First-principles data

With GLLB-SC, we obtain for a (010)-oriented surface of monoclinic Cd3HgS2Se2 (Cm, No. 8) (8.6 Å film) a calculated band gap of 2.52 eV.
As measured, GaP0.75As0.25 (alloy, F-43m) has a band gap of 2.12 eV (300 K, indirect, single-crystal epitaxial film, optical measurement). With HSE06@PBE, we obtain for Ga4AsP3 (P-43m) a calculated band gap of 1.91 eV.